DFT results

formula	space group	method	remark	result
Mg8Au2Ge	Immm	r2SCAN meta-GGA	-	σ_abs/V for a small spherical nanoparticle in water at λ = 400–700 nm 10 μm²/μm³; σ_abs/V for a small spherical nanoparticle in water at λ = 700–1350 nm 5.3 μm²/μm³
SrY₂S₄	Pnma, no. 62	r2SCAN meta-GGA	-	conduction-band effective mass 0.58 mₑ
Rb₃Ac₃PuO₈	R3̄m, no. 166	r2SCAN meta-GGA	-	effective density of states at the valence band edge at 300 K 1.9e+20 per cm³; splitting between the top valence band and the next same-spin band 0.02 eV; separation of the valence-band edges of the two spin channels 1.59 eV
CsInBrCl	R3m, no. 160	r2SCAN+rVV10	-	electron DOS effective mass 0.42 mₑ; conduction-band effective DOS at 300 K 6.9e+18 per cm³; energy difference between the first and second conduction bands 1.53 eV; hole effective mass mh* 6.8 mₑ; valence-band density-of-states effective mass 12 mₑ; effective density of states at the valence band edge at 300 K 1.1e+21 per cm³
HfZrP	Pnma, no. 62	r2SCAN meta-GGA	-	ρ × λ (worst axis) 30.3 ×10⁻¹⁶ Ω m²
NbFe2Ni9	P4/mmm	r2SCAN meta-GGA	-	electronic DOS at the Fermi energy 0.48 per eV per atom
ScTiZn₂	P4/mmm, no. 123	r2SCAN meta-GGA	-	3d orbital population per Sc atom (occupied states) 2.2; centre of gravity of the occupied Sc 3d states with respect to the Fermi energy -1.56 eV; 3d orbital population per Ti atom (occupied states) 3.2; centre of gravity of the occupied Ti 3d states with respect to the Fermi energy -1.30 eV; 3d orbital population per Zn atom (occupied states) 9.9; centre of gravity of the occupied Zn 3d states with respect to the Fermi energy -7.23 eV
SrPd₄Al₈	I4/mmm, no. 139	r2SCAN meta-GGA	-	incompressibility 119 GPa
SnNb(PO₄)₂	C2/m, no. 12	r2SCAN meta-GGA	-	net magnetization 0.00 μB/atom
CaGa₂O(BO₃)₂	R32, no. 155	r2SCAN meta-GGA	-	computed band-gap energy 4.57 eV
Li₄HoEr₃S₈	R3̄m, no. 166	r2SCAN meta-GGA	-	electron DOS effective mass 1.1 mₑ; conduction-band effective DOS at 300 K 3e+19 per cm³; energy difference between the first and second conduction bands 0.00 eV; hole effective mass mh* 0.95 mₑ; valence-band density-of-states effective mass 2.8 mₑ; effective density of states at the valence band edge at 300 K 1.2e+20 per cm³
Sc₄PTeSe₂	P2/m, no. 10	r2SCAN meta-GGA	-	volume per atom 21.3 Å³ per atom
MnAlF5	Immm	r2SCAN+U	-	mean Mn spin moment together with the spin it induces in its surroundings 5 Bohr magnetons
Fe₃Ni₄Pt₄	Immm, no. 71	r2SCAN meta-GGA	-	formation enthalpy -0.22 eV atom⁻¹
Na₂AgPbF₈	Cmmm, no. 65	r2SCAN shifted to the HSE06 gap	-	RI at 589 nm (along a) 1.70; index of refraction for b-polarized light (589 nm) 1.48; index of refraction for c-polarized light (589 nm) 1.56
SrAg₄In	F4̄3m, no. 216	r2SCAN meta-GGA	-	interband ε2 at 0.5 eV 97; interband ε2 at 0.75 eV 23; interband ε2 at 1 eV 11; interband ε2 at 1.25 eV 20; interband ε2 at 1.5 eV 33; interband ε2 at 2 eV 24
Nb₂CuSb₃	P4̄m2, no. 115	r2SCAN meta-GGA	metallic, and in good metals electrons carry most of the heat	Pugh ratio (K/G) 1.62; longitudinal sound velocity vL 5.22 km s⁻¹; transverse speed of sound 3.04 km s⁻¹; average sound velocity 3.37 km s⁻¹; θ_Debye 371 K; theoretical minimum κL 0.86 W/m-K
Na4PuMo4O16	I41/a	r2SCAN shifted to the HSE06 gap	-	lowest photon energy with direct absorption coefficient α_dir ≥ 1 μm⁻¹ 3.52 eV; computed absorption onset relative to the band gap 0.06 eV; lowest photon energy with direct absorption coefficient α_dir ≥ 10 μm⁻¹ 5.31 eV; 589 nm absorption coefficient due to k-conserving transitions 0.00 per μm; ideal solar conversion efficiency of a 0.5 micron thick PV cell without phonon-assisted absorption 0.8 %
ordered MgIn₀.₅Ga₀.₅	P4/mmm, no. 123	r2SCAN meta-GGA	-	interband ε2 at 0.5 eV 22; interband ε2 at 0.75 eV 7.9; interband ε2 at 1 eV 40; interband ε2 at 1.25 eV 24; interband ε2 at 1.5 eV 11; interband ε2 at 2 eV 27
Mg₃Rh₃Si₈	F4̄3m, no. 216	r2SCAN meta-GGA	-	shear modulus 52.4 GPa; modulus of elasticity in tension 138 GPa; Poisson ratio 0.32; crystallographic density Dx 4.47 g/cm³; bulk modulus B 125 GPa; universal elastic anisotropy index 0.09
Mg₅In	Amm2, no. 38	r2SCAN meta-GGA	-	elastic modulus c11 68.5 GPa; elastic modulus c12 28.6 GPa; elastic modulus c13 26.7 GPa; elastic modulus c22 72.1 GPa; elastic modulus c23 29.9 GPa; elastic modulus c33 69.4 GPa
Ca₂RuPt₃Ge₄	P4̄m2, no. 115	r2SCAN meta-GGA	-	σ_abs/V for a small spherical nanoparticle in water at λ = 400–700 nm 22 μm²/μm³; σ_abs/V for a small spherical nanoparticle in water at λ = 700–1350 nm 5.0 μm²/μm³
C₁₅H₁₁Cl₂NO₂	P1̄, no. 2	r2SCAN meta-GGA	-	r2SCAN Eg w/o SOC 2.44 eV
K₂SrP₄O₁₂	I4̄, no. 82	r2SCAN meta-GGA	-	incompressibility 29 GPa